DFT results

transition-state theory on rev-vdW-DF2//r2SCAN+rVV10 predicts that the reaction PhPO3H2 → C6H6O3P* + H* (by O-H scission, opening one of the surface's Si-O bonds; PhPO3H2 = phenylphosphonic acid) on methylated amorphous SiO2 as a model for SiOCH, with 2.8 Si–CH3 nm⁻² and 1.4 OH nm⁻² (1.45 nm² periodic slab, gas held at 10 Pa) (remark: this method missed its lab check on sticking probabilities; a lower path may exist; one patch of a glass that a learned potential made; the slab may have a lower form; with estimated vibrations) has a log10[k(250 °C)/s⁻¹] for the adsorbed precursor state reacting of -3.3.